Computed values

Ru interstitial in a-Hf$_{2}$Si$_{2}$O$_{5}$N$_{2}$, total cell charge +2, mean over cells of the lowest-energy site by r2SCAN meta-GGA (remark: this method missed its lab check; a learned potential made the glass) -> distance from Ru to its nearest atom 2.08 Å
Ru interstitial in a-LaAlO$_{3}$, total cell charge +4, mean over cells of the lowest-energy site by r2SCAN meta-GGA (remark: this method missed its lab check; a learned potential made the glass) -> distance from Ru to its nearest atom 1.89 Å